[DFT (r2SCAN)] MnVMoO6 (space group P1, #1): magnetic moment = 0.00 μ_B/atom
[DFT (PBE)] Rb3ScBr4Cl2 (space group C2/c, #15): volume per atom = 41.8 A^3/atom
[r²SCAN+rVV10] Nb9Se (space group Cmcm, #63): calculated density = 8.53 g/cm3, ΔE vs. competing phases = 43 meV per atom, E_coh = 6.51 eV/atom, DOS at the Fermi level = 0.86 per eV per atom
[r²SCAN+D4] SOCl2·H2O (space group P21): ΔE vs. competing phases = 48 meV per atom